Computed values

At the LAK on r2SCAN geometries level, a Zn atom (bonded to 4 O at 1.88 to 2.08 Å) in amorphous InGaZnO4 of low density (4.75 g/cm³) (defect-free, quenched sample 7) (remark: such values missed their lab check; a learned potential made the glass) shows a quadrupole coupling C_Q of ⁶⁷Zn of -25.4 MHz.
According to r2SCAN meta-GGA, a Zn atom (bonded to 6 O; to 5 O without the defect; 2.45 Å from the defect) at interstitial H (charge -1; as a hydroxyl; nearest metals Zn at 2.5 Å, In at 2.6 Å, In at 2.6 Å, Ga at 2.7 Å and Zn at 2.9 Å) in amorphous In-Ga-Zn oxide (In:Ga:Zn = 5:1:6) (remark: such values missed their lab check; a learned potential made the glass; it may ionize in a larger cell; metals trap two of the electrons, and in HSE06 such forms are almost never as stable as charge +1) has a quadrupole coupling C_Q of ⁶⁷Zn of 4.9 MHz and a field-gradient asymmetry η of 0.38.
At the HSE06 on r2SCAN geometries level, a Zn atom (bonded to 4 O; 3.60 Å from the defect) at interstitial H (charge -1; as H on metal; nearest metals Zn at 1.7 Å, Zn at 1.8 Å, Zn at 2.4 Å, Zn at 2.6 Å and Zn at 2.6 Å) in amorphous In-Ga-Zn-O (In:Ga:Zn = 1:1:4) (remark: such values missed their lab check; a learned potential made the glass; usually not the lowest form at this charge) shows a quadrupole coupling C_Q of ⁶⁷Zn of 12.1 MHz.
According to HSE06 on r2SCAN geometries, a Zn atom (bonded to 3 O and 1 H; to 4 O without the defect; 1.84 Å from the defect) at an O vacancy holding two H (charge 0; as two H on metals; the missing O was bonded to 1 Ga and 3 Zn; nearest metals Ga at 1.9 Å, Zn at 2.0 Å, Zn at 2.0 Å, Zn at 2.3 Å and Ga at 3.4 Å) in amorphous In-Ga-Zn-O (In:Ga:Zn = 1:3:6) (remark: such values missed their lab check; a learned potential made the glass; the sign means little, as η is near 1) has a quadrupole coupling C_Q of ⁶⁷Zn of -24.9 MHz.
At the r2SCAN meta-GGA level, a Zn atom (bonded to 4 O; 3.84 Å from the defect) (the lower in coupling of 2 such) at an O vacancy holding two H (charge +2; as one H on metal and a hydroxyl; the missing O was bonded to 4 Zn; nearest metals Zn at 2.1 Å, Zn at 2.2 Å, Zn at 2.3 Å, Zn at 2.8 Å and Zn at 3.7 Å) in amorphous Ga-Zn oxide (Ga:Zn = 1:5) (remark: such values missed their lab check; a learned potential made the glass) shows a quadrupole coupling C_Q of ⁶⁷Zn of -26.1 MHz and a field-gradient asymmetry η of 0.69.
According to HSE06 on r2SCAN geometries, a Zn atom (bonded to 5 O; to 4 O without the defect; 3.47 Å from the defect) at an O vacancy (charge 0; the missing O was bonded to 4 In; nearest metals In at 1.7 Å, In at 1.9 Å, In at 2.1 Å, In at 2.6 Å and Zn at 3.2 Å) in amorphous In-Ga-Zn-O (In:Ga:Zn = 5:1:3) (remark: such values missed their lab check; a learned potential made the glass; it may ionize in a larger cell) has a quadrupole coupling C_Q of ⁶⁷Zn of 35.3 MHz.
At the r2SCAN meta-GGA level, a Zn atom (bonded to 4 O; 3.66 Å from the defect) at interstitial H (charge -1; as a hydroxyl; nearest metals Zn at 2.3 Å, Zn at 2.4 Å, Zn at 2.4 Å, Zn at 2.5 Å and In at 2.8 Å) in a-InZnO (In:Zn = 1:5) (remark: such values missed their lab check; a learned potential made the glass; it may ionize in a larger cell; metals trap two of the electrons, and in HSE06 such forms are almost never as stable as charge +1) shows a quadrupole coupling C_Q of ⁶⁷Zn of 28.6 MHz and a field-gradient asymmetry η of 0.44.
According to HSE06 on r2SCAN geometries, a Zn atom (bonded to 4 O; 3.87 Å from the defect) at an O vacancy holding one H (charge -1; as H on metal; the missing O was bonded to 2 In and 2 Zn; nearest metals Zn at 1.6 Å, In at 1.9 Å, Zn at 2.3 Å, In at 2.8 Å and Zn at 3.5 Å) in amorphous In-Ga-Zn oxide (In:Ga:Zn = 1:1:2) (remark: such values missed their lab check; a learned potential made the glass; metals trap two of the electrons, and in HSE06 such forms are almost never as stable as charge +1) has a quadrupole coupling C_Q of ⁶⁷Zn of 21.5 MHz.
At the r2SCAN meta-GGA level, a Zn atom (bonded to 4 O; to 5 O without the defect; 2.23 Å from the defect) at an O vacancy (charge +2; the missing O was bonded to 4 In and 1 Zn; nearest metals Zn at 2.2 Å, In at 2.5 Å, In at 2.6 Å, In at 2.7 Å and In at 2.8 Å) in a-InZnO (In:Zn = 5:1) (remark: such values missed their lab check; a learned potential made the glass) shows a quadrupole coupling C_Q of ⁶⁷Zn of 18.9 MHz and a field-gradient asymmetry η of 0.60.
At the r2SCAN meta-GGA level, a Zn atom (bonded to 5 O; 2.46 Å from the defect) at interstitial H (charge +1; as a hydroxyl; nearest metals Ga at 2.3 Å, Zn at 2.5 Å, In at 2.5 Å, Ga at 2.6 Å and Zn at 2.9 Å) in amorphous In-Ga-Zn-O (In:Ga:Zn = 2:1:2) (remark: such values missed their lab check; a learned potential made the glass) shows a quadrupole coupling C_Q of ⁶⁷Zn of 18.9 MHz and a field-gradient asymmetry η of 0.43.
According to LAK on r2SCAN geometries, a Zn atom (neighbours O at 1.96, 1.97 and 1.99 Å; H at 1.70 Å; nearest metal Ga at 2.98 Å; 1.7 Å from the defect) at an O vacancy holding two H (charge +2; as one H on metal and a hydroxyl; the missing O was bonded to 1 In, 1 Ga and 2 Zn; nearest metals Zn at 1.7 Å, Ga at 2.0 Å, Zn at 2.1 Å, In at 3.0 Å and Ga at 3.4 Å) in amorphous In-Ga-Zn-O (In:Ga:Zn = 3:1:2) (remark: such values missed their lab check; a learned potential made the glass; includes a lasting rearrangement of the glass) has a quadrupole coupling C_Q of ⁶⁷Zn of -5.4 MHz and a field-gradient asymmetry η of 0.58.
At the HSE06 on r2SCAN geometries level, a Zn atom (bonded to 3 O; to 4 O without the defect; 1.49 Å from the defect) at an O vacancy (charge 0; the missing O was bonded to 4 Zn; nearest metals Zn at 1.5 Å, Zn at 1.5 Å, Zn at 1.8 Å, Ga at 2.9 Å and Zn at 3.0 Å) in a-GaZnO (Ga:Zn = 1:2) (remark: such values missed their lab check; a learned potential made the glass) shows a quadrupole coupling C_Q of ⁶⁷Zn of -7.9 MHz.